AlSb:C (F-43m, N_C = 2.7×10²⁰ cm⁻³, 1.56% of Sb sites), periodic array of neutral dopants, at the undoped r2SCAN+rVV10 lattice, no spin-orbit coupling; DFT-r2SCAN (remark: the same calculation in HSE06 missed its lab check); optical effective mass of the valence-band holes: 0.410 m0; unscreened free-carrier plasma energy: 0.949 eV
R3m γ-InSe with 6.25% P_Se (P concentration 1.1×10²¹ cm⁻³), bulk layered crystal, periodic array of neutral dopants, site beside 3 In (in its layer's lower half, along z), at the undoped r2SCAN+rVV10 lattice, site symmetry 3m, no spin-orbit coupling; LAK on r2SCAN+rVV10 geometries (remark: the same calculation in HSE06 missed its lab check; another form is close in energy, and other methods may prefer it; the mass is rough, as the band is strongly mixed); optical effective mass of the valence-band holes: 0.695 m0; unscreened free-carrier plasma energy: 1.45 eV
heavily vanadium-doped germanium (Fd-3m, 3.12% of sites substituted, 1.4×10²¹ cm⁻³), periodic array of neutral dopants, at the undoped r2SCAN lattice, no spin-orbit coupling, conduction band edge taken at L; LAK on r2SCAN geometries (remark: the same calculation in HSE06 missed its lab check; the mass is rough, as the band is strongly mixed); optical effective mass of the valence-band holes: 0.488 m0; unscreened free-carrier plasma energy: 1.96 eV
AlSb (F-43m) with Ge on 6.25% of the Sb sites (1.1×10²¹ cm⁻³), periodic array of neutral dopants, at the undoped r2SCAN+rVV10 lattice, no spin-orbit coupling; HSE06 on r2SCAN geometries (remark: this method missed its lab check); optical effective mass of the valence-band holes: 0.432 m0; unscreened free-carrier plasma energy: 1.85 eV